rhombohedral Cd3BeSTe3 (R3m) by PET-OMat-S (machine-learned potential) → shear modulus (Hill average) 17.30 GPa, Young's modulus (Hill average) 45.62 GPa, elastic constant C11 64.31 GPa, elastic constant C12 28.00 GPa, elastic constant C13 27.67 GPa, elastic constant C33 85.01 GPa
HfGeO4 (I41/a) by PET-OMAD-S (machine-learned potential) → shear modulus (Hill average) 94.84 GPa, Young's modulus (Hill average) 249.9 GPa, elastic constant C11 419.1 GPa, elastic constant C12 176.3 GPa, elastic constant C13 138.0 GPa, elastic constant C33 334.3 GPa
rhombohedral LuRb3Br6 (R-3) by SevenNet-0 (machine-learned potential) → shear modulus (Hill average) 3.22 GPa, Young's modulus (Hill average) 8.91 GPa, elastic constant C11 18.21 GPa, elastic constant C12 10.83 GPa, elastic constant C13 7.81 GPa, elastic constant C33 23.24 GPa
LiScRhSb (F-43m) by PET-MAD-S 1.6 (machine-learned potential) → shear modulus (Hill average) 44.27 GPa, Young's modulus (Hill average) 116.3 GPa, elastic constant C11 134.3 GPa, elastic constant C12 88.72 GPa, elastic constant C44 68.89 GPa, Poisson's ratio (Hill average) 0.314
KSrBi (F-43m) by GGA-PBEsol → shear modulus (Hill average) 10.62 GPa, Young's modulus (Hill average) 27.16 GPa, elastic constant C11 37.49 GPa, elastic constant C12 11.92 GPa, elastic constant C44 9.38 GPa
monoclinic ordered PbS0.6Se0.4 (C2/m) by GGA-PBEsol → shear modulus (Hill average) 31.58 GPa, Young's modulus (Hill average) 80.01 GPa, Poisson's ratio (Hill average) 0.267, longitudinal speed of sound in a polycrystal 3.522 km/s, transverse speed of sound in a polycrystal 1.986 km/s
rhombohedral Li6SrF8 (R-3) by PET-MAD-S 1.6 (machine-learned potential) → shear modulus (Hill average) 25.72 GPa, Young's modulus (Hill average) 67.39 GPa, elastic constant C11 100.8 GPa, elastic constant C12 45.16 GPa, elastic constant C13 38.60 GPa, elastic constant C33 88.31 GPa
trigonal CdNaCsS2 (P3m1) by GGA-PBEsol → shear modulus (Hill average) 16.01 GPa, Young's modulus (Hill average) 41.02 GPa, elastic constant C11 52.04 GPa, elastic constant C12 26.62 GPa, elastic constant C13 16.75 GPa
monoclinic HgZnBeTe3 (Cc) by SevenNet-l3i5 (machine-learned potential) → shear modulus (Hill average) 18.14 GPa, Young's modulus (Hill average) 47.77 GPa, Poisson's ratio (Hill average) 0.317, longitudinal speed of sound in a polycrystal 3.303 km/s, transverse speed of sound in a polycrystal 1.711 km/s, elastic Debye temperature 184.8 K
tetragonal MgBaAsCl (P4/nmm) by PET-MAD-S 1.6 (machine-learned potential) → shear modulus (Hill average) 20.66 GPa, Young's modulus (Hill average) 52.08 GPa, elastic constant C11 73.67 GPa, elastic constant C12 19.74 GPa, elastic constant C13 21.74 GPa, elastic constant C33 54.57 GPa
monoclinic Mg4PbTeS2Se2 (Cm) by PET-OMAD-S (machine-learned potential) → shear modulus (Hill average) 30.13 GPa, Young's modulus (Hill average) 75.96 GPa, highest zone-centre vibration of the computed cell 298.1 cm⁻¹, energy of mixing from PbMg4S3Se2 and PbMg4Te3Se2 in the C2/m structure 8.151 meV/atom, Poisson's ratio (Hill average) 0.261, longitudinal speed of sound in a polycrystal 4.349 km/s
orthorhombic ordered Cd0.75Zn0.25Se0.5Te0.5 (Amm2) by Stillinger-Weber (force field) → shear modulus (Hill average) 25.24 GPa, Young's modulus (Hill average) 65.15 GPa, Poisson's ratio (Hill average) 0.291, longitudinal speed of sound in a polycrystal 3.848 km/s, transverse speed of sound in a polycrystal 2.090 km/s, elastic Debye temperature 225.2 K
rhombohedral Al2Ga3N4As (R3m) by SevenNet-l3i5 (machine-learned potential) (remark: doubtful: it relaxed to a cell whose proportions differ from the given one's by over 8%) → shear modulus (Hill average) 48.89 GPa, Young's modulus (Hill average) 128.9 GPa, elastic constant C11 217.7 GPa, elastic constant C12 79.31 GPa, elastic constant C13 66.01 GPa, elastic constant C33 208.6 GPa
trigonal CsGeTlCl6 (P312) by GGA-PBEsol → shear modulus (Hill average) 2.73 GPa, Young's modulus (Hill average) 7.67 GPa, elastic constant C11 20.75 GPa, elastic constant C12 16.72 GPa, elastic constant C13 10.22 GPa
tetragonal ordered In0.5Al0.5S (I4/mcm) by PET-OMAD-S (machine-learned potential) → shear modulus (Hill average) 25.56 GPa, Young's modulus (Hill average) 62.14 GPa, elastic constant C11 67.81 GPa, elastic constant C12 21.20 GPa, elastic constant C13 8.74 GPa, elastic constant C33 120.2 GPa
monoclinic SrGeAs2O8 (C2/m) by MACE-MPA-0 (machine-learned potential) → shear modulus (Hill average) 41.08 GPa, Young's modulus (Hill average) 100.8 GPa, Poisson's ratio (Hill average) 0.227, longitudinal speed of sound in a polycrystal 5.165 km/s, transverse speed of sound in a polycrystal 3.070 km/s, elastic Debye temperature 420.9 K
cubic AgCa2Sb (Fm-3m) by LDA → shear modulus (Hill average) 29.21 GPa, Young's modulus (Hill average) 73.40 GPa, elastic constant C11 86.37 GPa, elastic constant C12 32.23 GPa, elastic constant C44 30.73 GPa, Poisson's ratio (Hill average) 0.257
Cd3Hg2STe4 (R3m) by GGA-PBEsol → shear modulus (Hill average) 14.01 GPa, Young's modulus (Hill average) 37.98 GPa, elastic constant C11 66.47 GPa, elastic constant C12 34.14 GPa, elastic constant C13 30.06 GPa, elastic constant C33 71.64 GPa
triclinic CdAuNaSiS2Se2 (P1) by PET-MAD-S 1.6 (machine-learned potential) → shear modulus (Hill average) 13.62 GPa, Young's modulus (Hill average) 35.74 GPa, Poisson's ratio (Hill average) 0.312, longitudinal speed of sound in a polycrystal 3.174 km/s, transverse speed of sound in a polycrystal 1.659 km/s, elastic Debye temperature 190.4 K
Na2In3Br5 (C2/m) by MACE-MPA-0 (machine-learned potential) → shear modulus (Hill average) 6.77 GPa, Young's modulus (Hill average) 17.67 GPa, Poisson's ratio (Hill average) 0.306, longitudinal speed of sound in a polycrystal 2.515 km/s, transverse speed of sound in a polycrystal 1.330 km/s, elastic Debye temperature 136.2 K
orthorhombic CuZn2Mg3Sr6 (Cmmm) by PET-MAD-S 1.6 (machine-learned potential) → shear modulus (Hill average) 13.02 GPa, Young's modulus (Hill average) 33.15 GPa, highest zone-centre vibration of the computed cell 165.2 cm⁻¹, energy of mixing from Sr2MgZn and Sr2MgCu in the P4/mmm structure 1.396 meV/atom, Poisson's ratio (Hill average) 0.273, longitudinal speed of sound in a polycrystal 3.510 km/s
rhombohedral ordered In0.6Al0.4P0.8Sb0.2 (R3m) by PET-OMat-S (machine-learned potential) → shear modulus (Hill average) 27.06 GPa, Young's modulus (Hill average) 70.27 GPa, elastic constant C11 93.86 GPa, elastic constant C12 36.32 GPa, elastic constant C13 37.11 GPa, elastic constant C33 116.4 GPa
rhombohedral YbBaB2O6 (R-3) by r²SCAN → shear modulus (Hill average) 28.15 GPa, Young's modulus (Hill average) 75.45 GPa, elastic constant C11 157.1 GPa, elastic constant C12 64.81 GPa, elastic constant C13 62.54 GPa, elastic constant C33 73.95 GPa
Heusler Co2FeSn (Fm-3m) by SevenNet-0 (machine-learned potential) → shear modulus (Hill average) 22.72 GPa, Young's modulus (Hill average) 65.58 GPa, elastic constant C11 200.8 GPa, elastic constant C12 187.7 GPa, elastic constant C44 48.71 GPa, Poisson's ratio (Hill average) 0.443